{"formula": "CH3NC(CH3)NCH2 on Co(0001)", "xc": "detailed balance with unit sticking on r2SCAN+rVV10//rev-vdW-DF2", "remark": "the same calculation in rev-vdW-DF2 missed its lab check on binding energies", "log10 of the rate constant for desorption in s⁻¹ at 200 °C": -8.8, "log10 of the rate constant for desorption in s⁻¹ at 300 °C": -4.0, "log10 of the rate constant for desorption in s⁻¹ at 400 °C": -0.7}